{"compound": "hcp Ru", "space_group": "P6_3/mmc", "system": "(0001) facet, 4.2-Å-thick slab", "method": "DFT-PBEsol", "surface formation energy [J/m²]": 2.9}
{"compound": "BaSnS2", "space_group": "P21/c", "system": "(010) surface, 12.0 Å film", "method": "PBE+D3", "surface formation energy [J/m²]": 0.4}
{"compound": "ilmenite CdSnO3", "space_group": "R-3", "system": "(0001) facet, 10.0-Å-thick slab", "method": "DFT-PBE", "remark": "doubtful: it includes the strain energy of another functional's geometry", "surface formation energy [J/m²]": 0.6}
{"compound": "SiC3", "space_group": "R3m", "system": "(11-20) surface, 5.6 Å film", "method": "PBE+rVV10L", "remark": "doubtful: it includes the strain energy of another functional's geometry", "surface formation energy [J/m²]": 1.4}